{"compound": "ZnRh2Fe", "space_group": "Fm-3m, No. 225", "method": "r2SCAN meta-GGA", "bulk modulus K [GPa]": 210}
{"compound": "PbBa2Se4", "space_group": "P21/m, No. 11", "method": "r2SCAN meta-GGA", "crystal density [g/cm^3]": 5.54, "E_compound − E_competing phases [meV/atom]": 123, "E_coh [eV per atom]": 3.88}